Calculations on substitutional gold on the zirconium site (Au(Zr)) in ordered Hf0.5Zr0.5O2 [P2_1] (an ordered alloy) with DD-RSH-CAM yield a distance from the Au atom to its nearest neighbour, O (charge -2) of 2.08 Å, a displacement of the Au atom from the lattice site (charge -2) of 0.24 Å, a distance from the Au atom to its nearest neighbour, O (charge -3) of 2.07 Å and a displacement of the Au atom from the lattice site (charge -3) of 1.01 Å. Calculations on an interstitial gold atom (Au(i)) in GaInZnO4 [R3m] with DD-RSH-CAM (remark: the guest may have taken a host atom's site; this charge state isn't settled) yield a distance from the Au atom to its nearest neighbour, O (charge +3) of 1.94 Å. Calculations on substitutional gold on the gallium site (Au(Ga)) in β-Ga2O3 [C2/m] (on the 4i site with 6 O neighbours at a mean 2.00 Å) with r2SCAN yield a distance from the Au atom to its nearest neighbour, O (charge -2) of 2.04 Å and a displacement of the Au atom from the lattice site (charge -2) of 1.08 Å. With HSE06, we obtain for interstitial Au in HfO2 [Pca21] (remark: the guest may have taken a host atom's site; this charge state isn't settled) a distance from the Au atom to its nearest neighbour, O (charge -3) of 2.46 Å. Calculations on an interstitial gold atom (Au(i)) in cubic Y2O3 with HSE06 (remark: this charge state isn't settled) yield a distance from the Au atom to its nearest neighbour, O (charge -2) of 2.40 Å. With HSE06, we obtain for substitutional gold on the tin site (Au(Sn)) in alpha-SnO [P4/nmm] a distance from the Au atom to its nearest neighbour, O (charge -1) of 2.91 Å and a displacement of the Au atom from the lattice site (charge -1) of 0.86 Å. Calculations on interstitial Au in bixbyite In2O3 [Ia-3] with HSE06 yield a distance from the Au atom to its nearest neighbour, O (charge +4) of 2.01 Å, a distance from the Au atom to its nearest neighbour, O (charge +3) of 2.02 Å, a distance from the Au atom to its nearest neighbour, O (charge +2) of 2.01 Å and a distance from the Au atom to its nearest neighbour, O (charge +1) of 2.01 Å. With r2SCAN, we obtain for substitutional gold on the copper site (Au(Cu)) in cuprite Cu2O a distance from the Au atom to its nearest neighbour, O (charge 0) of 2.05 Å and a displacement of the Au atom from the lattice site (charge 0) of 0.01 Å.